DFT results

Compound  Symmetry  Theory  Result
HfNb$_{3}$N$_{4}$  P$\bar{6}$m2  SCAN  density of states within about 0.2 eV of the Fermi level 0.179 states/eV per atom
ordered Sc$_{0.5}$Al$_{0.5}$N  R$\bar{3}$m  HSEsol  computed smallest direct gap 3.875 eV